First-principles data

Calculations on a freestanding (101)-oriented tetragonal ZrO$_2$ (P42/nmc) thin film with a thickness of 6 cation layers (indexed on a 3.6 × 3.6 × 5.2 Å cell, bare, doped with 2 Ga for Zr and 1 O vacancy per 45 Å² cell, dopants in the middle layers) with LDA on r2SCAN+rVV10 geometries (remark: not checked against measurements; the doped film is only metastable) yield a solution energy (taking up β-Ga2O3 and giving off monoclinic ZrO2) of 0.903 eV per Ga and a magnitude of the change on doping in the vacuum-level step of 0.05 eV.
Calculations on a free-standing (10-10) film of 6 cation layers cut from wurtzite (P63mc) AlN (3×2 cell, bare, doped with 1 Ga for Al per 92 Å² cell, dopants in the second cation layer) with r2SCAN on r2SCAN+rVV10 geometries (remark: not checked against measurements) yield a solution energy (taking up wurtzite GaN and giving off wurtzite AlN) of 0.007 eV per Ga and a change on doping in the vacuum-level step (face near the dopants minus far face) of 0.00 eV.
With r2SCAN+rVV10, we obtain for a free-standing (110)-cut membrane of rutile-structured TiO$_2$ (P42/mnm) comprising 6 cationic layers (2×1 cell, bare, doped with 2 Ga for Ti and 1 O vacancy per 38 Å² cell, dopants in the second cation layer) (remark: not checked against measurements) a solution energy (taking up β-Ga2O3 and giving off rutile TiO2) of 0.974 eV per Ga and a change on doping in the vacuum-level step (face near the dopants minus far face) of 0.41 eV.